Task: estimate the PBEsol ΔSCF on r²SCAN geometries result for an O atom (bonded to 2 Hf at 2.08 to 2.18 Å and 2 W at 2.18 to 2.22 Å; 1.7 Å into the monoclinic HfO2(010) from the electrode's outer plane) in a stack of monoclinic HfO2(010) between W(110) electrodes (remark: atoms' shifts narrowly missed their lab check; one small model of the interface; the oxide's binding energies are probably too high).
Answer: E_B(O 1s) relative to E_F, calibrated to one measured peak 531.47 eV